First-principles data

* F-terminated m-HfO2(-111) (18.3 F nm⁻²), ligand transfer F* + AlCl(CH3)2 → CH3* + AlFCl(CH3), which hands CH3 to a top Hf atom (originally bonded to 5 F and 3 O), lateral cell area of 1.31 nm²: r2SCAN+rVV10 (remark: this method missed its lab check on barriers; a higher saddle may lie on the way; a more strongly bound state lies off this path; other bonds change too; the barrier may be largely the molecule's release from another site; the starting site has a lower form; the surface is metastable, as it has a lower form) overall barrier (largest rise from any state to a later one, desorption included) 1.87 eV
* InF3 (01-12) surface, ligand transfer F* + HBr → Br* + HF, which hands Br to a top In atom (originally bonded to 6 F), lateral cell area of 1.17 nm²: HSE06-D3(BJ)//r2SCAN+rVV10 (remark: r2SCAN+rVV10 missed its lab check on barriers; a more strongly bound state lies off this path) overall barrier (largest rise from any state to a later one, desorption included) 0.52 eV
* fivefold site of ScF3(100), ligand transfer F* + Sn(acac)2 → acac* + SnF(acac), which hands acac to a top Sc atom (originally bonded to 5 F), lateral cell area of 1.62 nm²: ωB97M-V//r2SCAN+rVV10 (remark: r2SCAN+rVV10 missed its lab check on barriers; a higher saddle may lie on the way; a lower path may exist; the product has a lower form; the saddle covers only a later part of the step) overall barrier (largest rise from any state to a later one, desorption included) 2.14 eV
* β-PbF2(111), ligand transfer F* + SiCl2(CH3)2 → Cl* + SiFCl(CH3)2, which hands Cl to a top Pb atom (originally bonded to 7 F), 1.35 nm² cell: HSE06-D3(BJ)//r2SCAN+rVV10 (remark: r2SCAN+rVV10 missed its lab check on barriers; a barrierless path may exist; a lower path may exist; a more strongly bound state lies off this path) overall barrier (largest rise from any state to a later one, desorption included) 0.26 eV
* penetration of atomic fluorine into the silicon-terminated (011) surface of IrSi, b < a < c, 1.3 × 10¹⁴ cm⁻² F, initial state the most stable surface site, final state the most stable site up to 2.15 Å deep: r2SCAN+rVV10 on rescaled rev-vdW-DF2 geometries (remark: not checked against measurements; the saddle leads to a state with a displaced host atom) overall barrier (without zero-point energy) 5.96 eV
* near-surface diffusion of O away from the bulk in Co/Si-terminated CoSi2(110), O_sub → O_ads between lowest-energy sites, starting depth ≤ 2.15 Å, weakest-bound of 4 adatoms per cell (4.9 nm⁻²), the rest coadsorbed: BEEF-vdW on rescaled rev-vdW-DF2 geometries (remark: not checked against measurements; a whole plane shifted sideways, so it may depend on the slab's size) overall barrier (without zero-point energy) 0.65 eV
* outward migration of nitrogen at the Ir(211) stepped surface, N coverage 9.6 nm⁻² (7 per cell), least strongly bound atom, lowest-energy site at depth 2.15–4.3 Å → lowest-energy subsurface site at depth ≤ 2.15 Å, others stay on the surface: BEEF-vdW on rescaled rev-vdW-DF2 geometries (remark: not checked against measurements) overall barrier (without zero-point energy) 1.34 eV
* Ru(10-10) with 4.4×10¹⁴ F/cm² on its terrace, etch step *RuO3 + *F → RuO3F(g) (the Ru is an adatom, and takes F from the terrace), lateral cell area of 0.92 nm²: RPBE//r2SCAN+rVV10 (remark: not checked against measurements; its electronic state is in doubt; r2SCAN+rVV10's magnetism here may be an artefact; the open-shell product is less sure; the saddle may be that of another motion) overall barrier (largest rise from any state to a later one, desorption included) 4.34 eV
* LaF3 (0001) surface, ligand transfer F* + GaCl3 → Cl* + GaFCl2, which hands Cl to a top La atom (originally bonded to 9 F), lateral cell area of 1.33 nm²: RPBE//r2SCAN+rVV10 (remark: r2SCAN+rVV10 missed its lab check on barriers; a higher saddle may lie on the way; a lower path may exist; a more strongly bound state lies off this path) overall barrier (largest rise from any state to a later one, desorption included) 1.23 eV
* a-SiO2 with 4.1 OH/nm², etch step (*O)3Si(OH) + HF(g) + H2O(g) → (*O)2SiF(OH) + *OH + H2O(g) (HF breaking the Si-O back bond, with H2O as the proton's relay), Si site with initial Si–O bond lengths of 1.60, 1.63, 1.64 and 1.64 Å, cell area 1.45 nm²: RPBE//r2SCAN+rVV10 (remark: r2SCAN+rVV10 missed its lab check on barriers; a better way to the gas may need less; a higher saddle may lie on the way; one patch of a glass that a learned potential made; one site of one small amorphous model; the surface is metastable, as it has a lower form) overall barrier (largest rise from any state to a later one, desorption included) 1.45 eV
* α-AlF3(11-20) surface, ligand transfer F* + HI → I* + HF, which hands I to a top Al atom (originally bonded to 5 F), lateral cell area of 1.39 nm²: r2SCAN+rVV10 (remark: this method missed its lab check on barriers; a more strongly bound state lies off this path) overall barrier (largest rise from any state to a later one, desorption included) 1.09 eV
* B out-diffusion at the Mo(111) surface, areal density 1.9 B atoms/nm², from the strongest binding site no more than 2.15 Å below the surface to the strongest one on it: r2SCAN+rVV10 on rescaled rev-vdW-DF2 geometries (remark: not checked against measurements; a host atom moved far off its site; a whole plane shifted sideways, so it may depend on the slab's size) overall barrier (without zero-point energy) 1.57 eV
* near-surface diffusion of N away from the bulk in Al/Ir-terminated IrAl(110), N_sub → N_ads between lowest-energy sites, starting depth ≤ 2.15 Å, weakest-bound of 3 adatoms per cell (5.9 nm⁻²), the rest coadsorbed: rev-vdW-DF2 (remark: not checked against measurements; the layer reconstructs the surface, and other reconstructions may be lower; a lower route may have been missed; the saddle leads to a state with another adatom moved) overall barrier (without zero-point energy) 0.68 eV, zero-point correction to the barrier -0.01 eV, rate prefactor (300 °C) 6.5e+12 s⁻¹
* fluorinated β-Ga2O3(010), with 11.6 F per nm², ligand transfer F* + TiCl4 → Cl* + TiFCl3, which hands Cl to a top Ga atom (originally bonded to 3 F and 2 O), 1.37 nm² cell: r2SCAN+rVV10 (remark: this method missed its lab check on barriers; a higher saddle may lie on the way; a lower path may exist; a more strongly bound state lies off this path; the saddle may be that of another motion; the surface is metastable, as it has a lower form) overall barrier (largest rise from any state to a later one, desorption included) 1.33 eV
* clean TiO2-terminated (001) surface of tetragonal SrTiO3, etch step *OH + *OH → *O + H2O(g) (H2O forming from OH and a neighbouring OH; once the site has reacted with 2 HCl), lateral cell area of 1.21 nm²: RPBE//r2SCAN+rVV10 (remark: not checked against measurements; a better way to the gas may need less; the initial surface may have a lower form) overall barrier (largest rise from any state to a later one, desorption included) 0.98 eV
* inward diffusion of O at the Si-terminated (10-11) facet of the hexagonal phase of MoSi2, oxygen coverage 1.4 nm⁻², from the most favorable site on the surface to the most favorable one at most 2.15 Å beneath it: r2SCAN+rVV10 on rescaled rev-vdW-DF2 geometries (remark: not checked against measurements; the saddle leads to a state with a displaced host atom) overall barrier (without zero-point energy) 2.62 eV
* (2×1)-reconstructed Si0.5Ge0.5(100) surface with each dimer atom terminated by one hydrogen atom, etch step (*Ge)2(*SiH)Ge• + Br2(g) → (*Ge)2(*SiH)GeBr + Br(g) (the dangling bond taking Br from Br2), periodic slab with a lateral area of 1.22 nm²: HSE06-D3(BJ)//r2SCAN+rVV10 (remark: this method missed its lab check on barriers; a higher saddle may lie on the way; its electronic state is in doubt; no saddle was found; one random arrangement of the alloy; other bonds change too; semilocal DFT tends to lower or remove radicals' barriers; the by-product is still bonded) overall barrier (largest rise from any state to a later one, desorption included) 0.91 eV
* hydroxylated α-Al2O3(0001), with 15.3 bridging OH per nm², reaction O-H* + (O)2Ta(NMe2)3* → (O)3Ta(NMe2)2* + HNMe2 (later ligand exchange; following O-H* + Ta(NMe2)5 → O-Ta(NMe2)4* + HNMe2 and then O-H* + O-Ta(NMe2)4* → (O)2Ta(NMe2)3* + HNMe2; the grafted Ta is bonded to two O and one OH of the surface), 1.37 nm² cell: r2SCAN+rVV10 (remark: this method missed its lab check on barriers; the path ends above the lowest product, and the step's own rise may be far lower) overall barrier (largest rise from any state to a later one, desorption included) 2.08 eV
* F penetration into Al-terminated θ-CuAl2(001), F coverage 9.6 nm⁻² (7 per cell), least strongly bound atom, lowest-energy subsurface site at depth ≤ 2.15 Å → lowest-energy site at depth 2.15–5 Å, others stay on the surface: BEEF-vdW on rescaled rev-vdW-DF2 geometries (remark: not checked against measurements; the layer reconstructs the surface, and other reconstructions may be lower; a whole plane shifted sideways, so it may depend on the slab's size; metastable, as a structure with a displaced host atom lies lower; a lower minimum on the outer side makes the barrier from there higher; the saddle leads to a state with a displaced host atom) overall barrier (without zero-point energy) 0.59 eV
* amorphous Ta2O5 with 4.7 OH per nm², reaction O-H* + O-Ti(OiPr)3* → (O)2Ti(OiPr)2* + iPrOH (later ligand exchange; following O-H* + Ti(OiPr)4 → O-Ti(OiPr)3* + iPrOH; the grafted Ti is bonded to two O and one OH of the surface), 1.27 nm² cell: HSE06-D3(BJ)//r2SCAN+rVV10 (remark: r2SCAN+rVV10 missed its lab check on barriers; one patch of a glass that a learned potential made; the path ends above the lowest product, and the step's own rise may be far lower) overall barrier (largest rise from any state to a later one, desorption included) 1.79 eV
* penetration of atomic fluorine into the aluminum-terminated (110) surface of Al3Ti, 1.4 F nm⁻², initial state: lowest-energy site ≤ 2.15 Å deep, final state: lowest-energy site 2.15–5 Å deep: RPBE on rescaled rev-vdW-DF2 geometries (remark: not checked against measurements) overall barrier (without zero-point energy) 0.29 eV
* outward diffusion of H at the Ni-terminated δ-Ni2Si(100) surface, axes b < a < c, H adlayer of 9.6 atoms/nm² (5 per cell), minimum-energy site ≤ 2.15 Å deep → minimum-energy surface site, for the most weakly bound atom with the rest left on the surface: r2SCAN+rVV10 on rescaled rev-vdW-DF2 geometries (remark: not checked against measurements) overall barrier (without zero-point energy) 0.42 eV
* W(110) with 0.9×10¹⁴ F/cm² on its terrace, etch step *WOF + *F → WOF2(g) (the W is an adatom, and takes F from the terrace), lateral cell area of 1.13 nm²: RPBE//r2SCAN+rVV10 (remark: not checked against measurements; a higher saddle may lie on the way; a structure isn't fully relaxed; its electronic state is in doubt; the open-shell product is less sure) overall barrier (largest rise from any state to a later one, desorption included) 3.82 eV
* inward diffusion of Cl at the Al-terminated γ-TiAl(110) surface, indices of the four-atom cell, 1.5 Cl atoms/nm², from its most stable site on the surface to that up to 2.15 Å deep: rev-vdW-DF2 (remark: not checked against measurements; the saddle leads to a state with a displaced host atom) overall barrier (without zero-point energy) 3.92 eV, zero-point correction to the barrier 0.01 eV, rate prefactor (300 °C) 7.1e+11 s⁻¹
* Ge(111) with one H on each top Ge atom, etch step (*Ge)Si(OH)3 + H(g) → *Ge• + SiH(OH)3(g) (H• breaking the last Si-Ge back bond, from the Si side), lateral cell area of 1.25 nm²: RPBE//r2SCAN+rVV10 (remark: r2SCAN+rVV10 missed its lab check on barriers; no saddle was found; semilocal DFT tends to lower or remove radicals' barriers) overall barrier (largest rise from any state to a later one, desorption included) 0.00 eV
* H-terminated Si(111) (one H per surface Si atom), etch step (*Si)3Si• + XeF2(g) → (*Si)3SiF + XeF(g) (the dangling bond taking F from XeF2), periodic slab with a lateral area of 1.15 nm²: r2SCAN+rVV10 (remark: this method missed its lab check on barriers; no saddle was found; other bonds change too; semilocal DFT tends to lower or remove radicals' barriers) overall barrier (largest rise from any state to a later one, desorption included) 2.74 eV
* F out-diffusion at the Cu(100) surface, the most weakly bound atom of an adsorbed layer of 5.1 F atoms/nm² (3 per cell), with the others left on the surface, from its most stable site 2.15 to 4.3 Å deep to that on the surface: BEEF-vdW on rescaled rev-vdW-DF2 geometries (remark: not checked against measurements; metastable, as a structure with another adatom moved lies lower; a lower route may have been missed; a lower minimum on the inner side makes the barrier from there higher; the saddle leads to a state with another adatom moved) overall barrier (without zero-point energy) 0.20 eV
* outward migration of boron at the Rh(211) stepped surface, areal density 1.4 B atoms/nm², from the strongest binding site no more than 2.15 Å below the surface to the strongest one on it: r2SCAN+rVV10 on rescaled rev-vdW-DF2 geometries (remark: not checked against measurements; the slab may have a lower magnetic state) overall barrier (without zero-point energy) 0.58 eV
* a-InGaZnO4 with 6.9 OH/nm², reaction O-H* + O-SiMe2(NMe2)* → (O)2SiMe2* + HNMe2 (later ligand exchange; following O-H* + SiMe2(NMe2)2 → O-SiMe2(NMe2)* + HNMe2; the grafted Si is bonded to one O of the surface), 1.16 nm² slab cell: HSE06-D3(BJ)//r2SCAN+rVV10 (remark: r2SCAN+rVV10 missed its lab check on barriers; a higher saddle may lie on the way; may be largely strain; one patch of a glass that a learned potential made; other bonds change too; the path ends above the lowest product, and the step's own rise may be far lower; the saddle covers only part of the step) overall barrier (largest rise from any state to a later one, desorption included) 1.25 eV
* out-diffusion of O at the C54-TiSi2(131) surface terminated by both Si and Ti, axes a < b < c, the most weakly bound atom of an adsorbed layer of 9.5 O atoms/nm² (7 per cell), with the others left on the surface, from its most stable site up to 2.15 Å deep to that on the surface: rev-vdW-DF2 (remark: not checked against measurements) overall barrier (without zero-point energy) 0.75 eV, zero-point correction to the barrier -0.03 eV, rate prefactor (300 °C) 8.2e+12 s⁻¹
* P migration toward the interior of TiSi at its Si/Ti-terminated (210) facet, axes b < c < a, 1.0 P atoms/nm², from its most stable site on the surface to that up to 2.15 Å deep: RPBE on rescaled rev-vdW-DF2 geometries (remark: not checked against measurements; a lower route may have been missed; the saddle leads to a state with a displaced host atom) overall barrier (without zero-point energy) 2.90 eV
* outward diffusion of B at the ferromagnetic Ni(111) surface, 2.1 B atoms/nm², from its most stable site up to 2.15 Å deep to that on the surface: r2SCAN+rVV10 on rescaled rev-vdW-DF2 geometries (remark: not checked against measurements) overall barrier (without zero-point energy) 1.46 eV